Calculated properties

We ran r2SCAN+rVV10 on a surface Mo atom (bonded to O and 10 Mo, and to F of the adsorbate; 1.2 Å below the adsorbate-free surface's top heavy atom; one of 2 alike) beside reacted SiF4 (split into F3Si (on O) and F (on Mo)) on 0.5 ML O(3-fold hollow)/Mo(110)-(2×1) (adsorption density 0.89 nm⁻²) (remark: other products may be lower) and found that its bonded Mo–O distance is 2.29 Å, its smallest bond length d(Mo–Mo) is 2.63 Å, its largest bond length d(Mo–Mo) is 3.19 Å and its length of the Mo-F bond to the adsorbed species is 2.12 Å. We ran r2SCAN+rVV10 on a Mo atom (bonded to O and 4 Cl, and to Al and Ru of the surface) of intact adsorbed MoOCl4 on RuAl(110) (clean surface) (adsorption density 1.00 nm⁻²) (remark: at best metastable, as a reacted form is lower) and found that its bonded Mo–O distance is 1.90 Å, its minimum bond distance r_min(Mo–Cl) is 2.30 Å, its max. Mo-Cl bond distance is 2.65 Å, its distance from adsorbate Mo to the bonded surface Al atom is 2.63 Å, its distance from adsorbate Mo to the bonded surface Ru atom is 2.78 Å and its height along the surface normal, measured from the adsorbate-free slab's topmost heavy atom is 2.1 Å. We ran r2SCAN+rVV10 on a Mo atom (in Cl3MoO; bonded to O and 3 Cl, and to O and Ru of the surface) of reacted MoOCl4 (split into Cl3MoO (on O and Ru) and Cl (on Ru)) on Ru(0001), with a quarter layer of O in hcp hollows (2×2) (coverage 0.99 per nm²) (remark: other products may be lower) and found that its bonded Mo–O distance is 1.67 Å, its minimum bond distance r_min(Mo–Cl) is 2.30 Å, its max. Mo-Cl bond distance is 2.48 Å, its distance from adsorbate Mo to the bonded surface O atom is 2.36 Å, its distance from adsorbate Mo to the bonded surface Ru atom is 2.48 Å and its height along the surface normal, measured from the adsorbate-free slab's topmost heavy atom is 1.3 Å. When a Mo atom (bonded to 2 O and 2 Cl, and to N of the surface) of intact adsorbed MoO2Cl2 on bare TiN(100) (coverage 0.86 per nm²) is calculated with r2SCAN+rVV10, the bonded Mo–O distance is 1.86 Å, the bonded Mo–Cl distance is 2.54 Å, the distance from adsorbate Mo to the bonded surface N atom is 2.02 Å and the height along the surface normal, measured from the adsorbate-free slab's topmost heavy atom is 1.9 Å. When a Mo atom (bonded to 2 O and 2 Cl, and to 2 O of the surface) of intact adsorbed MoO2Cl2 on amorphous InGaZnO4 with 6.9 OH groups/nm² (adsorption density 0.86 nm⁻²) is calculated with r2SCAN+rVV10 (remark: one small patch, and a learned potential made the glass; the surface is metastable, as it has a lower form; partly dissociated, with a bond stretched by over 18%; at best metastable, as a reacted form is lower; a bond of the surface opens), the bonded Mo–O distance is 1.71 Å, the minimum bond distance r_min(Mo–Cl) is 2.36 Å, the max. Mo-Cl bond distance is 2.81 Å, the closest Mo–O contact distance to the surface is 1.91 Å, the longest Mo–O bond length to the surface is 2.27 Å and the height along the surface normal, measured from the adsorbate-free slab's topmost heavy atom is -0.1 Å.